Simulation summary

crystal & space group & method & shear modulus μ [GPa] & Young's modulus of elasticity [GPa] \\
\hline
MgHfO3 & Pna21 & r²SCAN & 99 & 243 \\
LiSi3As3 & P63/m & r2SCAN+rVV10 & 10 & 26 \\
LaY2Pt9 & R-3m & r²SCAN & 63 & 170 \\
Li2PdSn & F-43m & r2SCAN+rVV10 & 32 & 84 \\